Calculated properties

- Mo(111): cyclo[C(CHCH2)CHCH(O)CHCHCH]* → cyclo[C(CCH2)CHCH(O)CHCHCH]* + H*: harmonic transition-state theory on optB88-vdW//rev-vdW-DF2 (remark: the same calculation in rev-vdW-DF2 missed its lab check on barriers) log10 of the rate constant of the forward reaction in s⁻¹ at 200 °C 5.4, log10 of the rate constant of the forward reaction in s⁻¹ at 300 °C 6.7, log10 of the rate constant of the forward reaction in s⁻¹ at 400 °C 7.7, log10 of the reverse rate constant in s⁻¹ at 300 °C, per site at unit coverages 6.8
- the reaction Ti(CH3)(Cp)* → Ti(CH3)* + (Cp)* on Si-terminated TiSi(210) (axes b < c < a): harmonic transition-state theory on optB88-vdW//rev-vdW-DF2 (remark: the same calculation in rev-vdW-DF2 missed its lab check on barriers; the saddle has no imaginary mode on a rigid slab; DFT didn't follow the whole path) log10 of the rate constant of the forward reaction in s⁻¹ at 200 °C -5.2, log10 of the rate constant of the forward reaction in s⁻¹ at 300 °C -2.0, log10 of the rate constant of the forward reaction in s⁻¹ at 400 °C 0.2, log10 of the reverse rate constant in s⁻¹ at 300 °C, per site at unit coverages 10.2
- the reaction Co(Me-amd)* → Co* + Me-amd* on Al/Co-terminated CoAl(110), Me-amd: N,N'-dimethylacetamidinate: harmonic transition-state theory on rev-vdW-DF2 (remark: this method missed its lab check on barriers; the program warned about an electronic state) log10 of the rate constant of the forward reaction in s⁻¹ at 200 °C 10.6, log10 of the rate constant of the forward reaction in s⁻¹ at 300 °C 11.0, log10 of the rate constant of the forward reaction in s⁻¹ at 400 °C 11.3, log10 of the reverse rate constant in s⁻¹ at 300 °C, per site at unit coverages 8.3
- step Ir(CH2CHCHCH2)* + O* ⟶ CH2CHCH(CH2)O* + Ir* on the Ir(111) slab: harmonic transition-state theory on rev-vdW-DF2 (remark: this method missed its lab check on barriers; the saddle is only one stage's, and another may be higher; a much lower path may exist; DFT didn't follow the whole path) log10 of the forward rate constant in s⁻¹ at 200 °C, per site at unit coverages -7.8, log10 of the forward rate constant in s⁻¹ at 300 °C, per site at unit coverages -4.2, log10 of the forward rate constant in s⁻¹ at 400 °C, per site at unit coverages -1.7, log10 of the reverse rate constant in s⁻¹ at 300 °C, per site at unit coverages 4.8
- surface decomposition of CH3C(CH3)C(CH3)CH3* to CH3C(CH2)C(CH3)CH3* + H* on the Al termination of RuAl(100): harmonic transition-state theory on optB88-vdW//rev-vdW-DF2 (remark: the same calculation in rev-vdW-DF2 missed its lab check on barriers) log10 of the rate constant of the forward reaction in s⁻¹ at 200 °C 3.5, log10 of the rate constant of the forward reaction in s⁻¹ at 300 °C 5.2, log10 of the rate constant of the forward reaction in s⁻¹ at 400 °C 6.3, log10 of the reverse rate constant in s⁻¹ at 300 °C, per site at unit coverages 0.7, log10 of the reactive sticking probability at 300 °C -7.1
- the reaction RuO(chd)* → Ru(chd)* + O* on Ru(10-15), chd: 1,3-cyclohexadiene: harmonic transition-state theory on r2SCAN+rVV10//rev-vdW-DF2 (remark: the same calculation in rev-vdW-DF2 missed its lab check on barriers) log10 of the rate constant of the forward reaction in s⁻¹ at 200 °C 5.3, log10 of the rate constant of the forward reaction in s⁻¹ at 300 °C 6.8, log10 of the rate constant of the forward reaction in s⁻¹ at 400 °C 7.9, log10 of the reverse rate constant in s⁻¹ at 300 °C, per site at unit coverages 1.9
- reaction H2* → 2 H* on Si-terminated tetragonal MoSi2(112) precovered with 16.9 Si per nm², 1.24 nm² cell: harmonic transition-state theory on rev-vdW-DF2 (remark: this method missed its lab check on clean surfaces' barriers; the surface itself rearranges; the layer rearranges into a lower form than its reference; the layer has a lower arrangement that the search missed; counts from the reactant's rearranged layer) log10 of the rate constant of the forward reaction in s⁻¹ at 200 °C 3.6, log10 of the rate constant of the forward reaction in s⁻¹ at 300 °C 4.8, log10 of the rate constant of the forward reaction in s⁻¹ at 400 °C 5.6, log10 of the reverse rate constant in s⁻¹ at 300 °C, per site at unit coverages -4.3
- the reaction Ti(CH3)2* → Ti(CH3)* + CH3* on Si-terminated C49-TiSi2(021) (axes a < c < b): harmonic transition-state theory on rev-vdW-DF2 (remark: this method missed its lab check on barriers; a bond is so stretched that an adsorbate may be little more than its pieces; the path may not begin at the reactant's pose; DFT didn't follow the whole path) log10 of the rate constant of the forward reaction in s⁻¹ at 200 °C 11.4, log10 of the rate constant of the forward reaction in s⁻¹ at 300 °C 11.7, log10 of the rate constant of the forward reaction in s⁻¹ at 400 °C 12.0
- reaction Rh(acac)(cod)* + O* → Rh(cod)* + CH3C(O)2CHC(CH3)O* on Rh(111), acac: acetylacetonate, cod: 1,5-cyclooctadiene: harmonic transition-state theory on optB88-vdW//rev-vdW-DF2 (remark: the same calculation in rev-vdW-DF2 missed its lab check on barriers; the saddle is only one stage's, and another may be higher; DFT didn't follow the whole path) log10 of the forward rate constant in s⁻¹ at 200 °C, per site at unit coverages 0.0, log10 of the forward rate constant in s⁻¹ at 300 °C, per site at unit coverages 2.3, log10 of the forward rate constant in s⁻¹ at 400 °C, per site at unit coverages 3.9, log10 of the reverse rate constant in s⁻¹ at 300 °C, per site at unit coverages 8.9
- surface decomposition of CH2NH2* to CHNH2* + H* on the Al termination of Al3Ta(110): harmonic transition-state theory on optB88-vdW//rev-vdW-DF2 (remark: the same calculation in rev-vdW-DF2 missed its lab check on barriers) log10 of the rate constant of the forward reaction in s⁻¹ at 200 °C -2.6, log10 of the rate constant of the forward reaction in s⁻¹ at 300 °C 0.1, log10 of the rate constant of the forward reaction in s⁻¹ at 400 °C 2.0, log10 of the reverse rate constant in s⁻¹ at 300 °C, per site at unit coverages 8.5
- Zn(C2H5)F* → ZnF* + C2H5* on W(110): harmonic transition-state theory on r2SCAN+rVV10//rev-vdW-DF2 (remark: the same calculation in rev-vdW-DF2 missed its lab check on barriers; an adsorbate has partly split; no saddle, as the path falls straight to the products; further bonds break past the saddle) log10 of the rate constant of the forward reaction in s⁻¹ at 200 °C 12.4, log10 of the rate constant of the forward reaction in s⁻¹ at 300 °C 12.1, log10 of the rate constant of the forward reaction in s⁻¹ at 400 °C 11.9
- the reaction CH3CC* → CH2CC* + H* on Co/Si-terminated CoSi(100): harmonic transition-state theory on RPBE//rev-vdW-DF2 log10 of the rate constant of the forward reaction in s⁻¹ at 200 °C 0.0, log10 of the rate constant of the forward reaction in s⁻¹ at 300 °C 2.2, log10 of the rate constant of the forward reaction in s⁻¹ at 400 °C 3.7, log10 of the reverse rate constant in s⁻¹ at 300 °C, per site at unit coverages 9.2
- the reaction CH3OH* → CH3* + OH* on Al/Ir-terminated IrAl(110): harmonic transition-state theory on RPBE//rev-vdW-DF2 log10 of the rate constant of the forward reaction in s⁻¹ at 200 °C -3.5, log10 of the rate constant of the forward reaction in s⁻¹ at 300 °C -0.4, log10 of the rate constant of the forward reaction in s⁻¹ at 400 °C 1.7, log10 of the reverse rate constant in s⁻¹ at 300 °C, per site at unit coverages -4.1, log10 of the reactive sticking probability at 300 °C -14.9
- CH3C(CH2)CH3(ads) → CH3CCH3(ads) + CH2(ads) on Si-terminated t-WSi2(112): harmonic transition-state theory on rev-vdW-DF2 (remark: this method missed its lab check on barriers) log10 of the rate constant of the forward reaction in s⁻¹ at 200 °C -2.6, log10 of the rate constant of the forward reaction in s⁻¹ at 300 °C 0.2, log10 of the rate constant of the forward reaction in s⁻¹ at 400 °C 2.2, log10 of the reactive sticking probability at 300 °C -7.2
- CCCC(ads) → 2 C2(ads) on NiAl(110) with Al/Ni termination: harmonic transition-state theory on optB88-vdW//rev-vdW-DF2 (remark: the same calculation in rev-vdW-DF2 missed its lab check on barriers) log10 of the rate constant of the forward reaction in s⁻¹ at 200 °C 6.2, log10 of the rate constant of the forward reaction in s⁻¹ at 300 °C 7.2, log10 of the rate constant of the forward reaction in s⁻¹ at 400 °C 8.0, log10 of the reverse rate constant in s⁻¹ at 300 °C, per site at unit coverages 1.2
- reaction CH3CH* + O* → CH2CH* + OH* on the Co(0001) surface: harmonic transition-state theory on RPBE//rev-vdW-DF2 log10 of the forward rate constant in s⁻¹ at 200 °C, per site at unit coverages -0.8, log10 of the forward rate constant in s⁻¹ at 300 °C, per site at unit coverages 1.5, log10 of the forward rate constant in s⁻¹ at 400 °C, per site at unit coverages 3.1, log10 of the reverse rate constant in s⁻¹ at 300 °C, per site at unit coverages 4.3
- cyclo[CH2CH2CH2CH2CH]* + * → cyclo[CH2CH2CH2CHCH]* + H* on NiSi(111) (Ni/Si-terminated): harmonic transition-state theory on r2SCAN+rVV10//rev-vdW-DF2 (remark: the same calculation in rev-vdW-DF2 missed its lab check on barriers) log10 of the rate constant of the forward reaction in s⁻¹ at 200 °C 0.0, log10 of the rate constant of the forward reaction in s⁻¹ at 300 °C 2.3, log10 of the rate constant of the forward reaction in s⁻¹ at 400 °C 3.9, log10 of the reverse rate constant in s⁻¹ at 300 °C, per site at unit coverages -0.9
- the reaction CH2N* → CH2* + N* on Al-terminated θ-CuAl2(001): harmonic transition-state theory on RPBE//rev-vdW-DF2 log10 of the rate constant of the forward reaction in s⁻¹ at 200 °C 2.4, log10 of the rate constant of the forward reaction in s⁻¹ at 300 °C 4.3, log10 of the rate constant of the forward reaction in s⁻¹ at 400 °C 5.7, log10 of the reverse rate constant in s⁻¹ at 300 °C, per site at unit coverages -4.3
- SiHN(CH3)2* dissociation into N(CH3)2* + SiH* on the silicon-terminated (210) surface of HfSi (b < c < a setting): harmonic transition-state theory on r2SCAN+rVV10//rev-vdW-DF2 (remark: the same calculation in rev-vdW-DF2 missed its lab check on barriers) log10 of the rate constant of the forward reaction in s⁻¹ at 200 °C 1.6, log10 of the rate constant of the forward reaction in s⁻¹ at 300 °C 3.7, log10 of the rate constant of the forward reaction in s⁻¹ at 400 °C 5.1, log10 of the reverse rate constant in s⁻¹ at 300 °C, per site at unit coverages 8.9
- surface decomposition of SiH3Cl* to SiH3* + Cl* on the Si termination of TaSi2(10-12): harmonic transition-state theory on rev-vdW-DF2 (remark: this method missed its lab check on barriers; it probably has a faster way to split) log10 of the rate constant of the forward reaction in s⁻¹ at 200 °C 9.9, log10 of the rate constant of the forward reaction in s⁻¹ at 300 °C 10.3, log10 of the rate constant of the forward reaction in s⁻¹ at 400 °C 10.7, log10 of the reverse rate constant in s⁻¹ at 300 °C, per site at unit coverages 6.0, log10 of the reactive sticking probability at 300 °C 0.0
- surface decomposition of CH3NCNCH3* to CH3NCNCH2* + H* on the Si termination of CoSi2(111): harmonic transition-state theory on optB88-vdW//rev-vdW-DF2 (remark: the same calculation in rev-vdW-DF2 missed its lab check on barriers) log10 of the rate constant of the forward reaction in s⁻¹ at 200 °C -2.8, log10 of the rate constant of the forward reaction in s⁻¹ at 300 °C -0.1, log10 of the rate constant of the forward reaction in s⁻¹ at 400 °C 1.9, log10 of the reverse rate constant in s⁻¹ at 300 °C, per site at unit coverages 6.8, log10 of the reactive sticking probability at 300 °C 0.0
- surface reaction COOH(ads) → CO(ads) + OH(ads) on Mo/N-terminated β-Mo2N(001): harmonic transition-state theory on RPBE//rev-vdW-DF2 log10 of the rate constant of the forward reaction in s⁻¹ at 200 °C 12.1, log10 of the rate constant of the forward reaction in s⁻¹ at 300 °C 12.3, log10 of the rate constant of the forward reaction in s⁻¹ at 400 °C 12.5, log10 of the reverse rate constant in s⁻¹ at 300 °C, per site at unit coverages 5.5
- the reaction ScCp3* → ScCp2* + (Cp)* on Al/Sc-terminated Al3Sc(111): harmonic transition-state theory on optB88-vdW//rev-vdW-DF2 (remark: the same calculation in rev-vdW-DF2 missed its lab check on barriers; no saddle, as the path falls straight to the products) log10 of the rate constant of the forward reaction in s⁻¹ at 200 °C 11.7, log10 of the rate constant of the forward reaction in s⁻¹ at 300 °C 11.8, log10 of the rate constant of the forward reaction in s⁻¹ at 400 °C 11.9, log10 of the reverse rate constant in s⁻¹ at 300 °C, per site at unit coverages 4.6, log10 of the reactive sticking probability at 300 °C 0.0
- the reaction Al(C2H5)3* + TiCpCl3* → Al(C2H5)3Cl* + TiCpCl2* on Al-terminated γ-TiAl(110): harmonic transition-state theory on r2SCAN+rVV10//rev-vdW-DF2 (remark: the same calculation in rev-vdW-DF2 missed its lab check on barriers; the energy of spin polarization is rev-vdW-DF2's; may be too high, as its change with spin is borrowed; only an estimate, as no saddle converged; the slab's lower magnetic state isn't used) log10 of the forward rate constant in s⁻¹ at 200 °C, per site at unit coverages 6.3, log10 of the forward rate constant in s⁻¹ at 300 °C, per site at unit coverages 7.0, log10 of the forward rate constant in s⁻¹ at 400 °C, per site at unit coverages 7.6, log10 of the reverse rate constant in s⁻¹ at 300 °C, per site at unit coverages 0.3